{"formula": "aqueous reaction of water with the SiGe model cluster SiH(GeH3)F-GeH3 that breaks the Si–Ge bond", "case": "model with 3 extra explicit waters, reacting associatively in pure water", "xc": "ωB97M-V/C-PCM//B3LYP-D4", "remark": "this method missed its lab check; the change with temperature is unreliable; ωB97M-V's barriers for Ge and SiGe are far above those from measured etch rates", "per-bond log10 TST rate (rate in s⁻¹) in water alone at T = 80 °C": -1.3, "per-bond log10 TST rate (rate in s⁻¹) in water alone at T = 160 °C": -0.1}